DFT results

At the hybrid DFT (HSE06) level, the Ca_{Ga} defect in GaN (charge 0, spin 1/2, about Cs symmetry, nucleus: Ga with 4 N at 1.92 to 1.98 Å, 1.98 Å from the atom with the most spin) shows a quadrupole coupling eQVzz/h of ⁶⁹Ga of 25.7 MHz, a field-gradient asymmetry η of 0.24, a net spin on the atom (in its Voronoi cell) of -0.006 electrons, a net s spin on the atom (in its PAW sphere) of -0.005 electrons, a net p spin on the atom (in its PAW sphere) of -0.011 electrons and a net d spin on the atom (in its PAW sphere) of 0.009 electrons.

According to PBEsol on HSE06 geometries, Tc on Ga's site in β-Ga2O3 (C2/m) (charge +2, spin 1, on the Ga site with 6 O at a mean 2.00 Å, about C1 symmetry, nucleus: Ga with 4 O at 1.81 to 1.91 Å, 3.41 Å from the atom with the most spin) has a quadrupole coupling eQVzz/h of ⁶⁹Ga of 30.3 MHz and a net spin on the atom (in its Voronoi cell) of 0.007 electrons.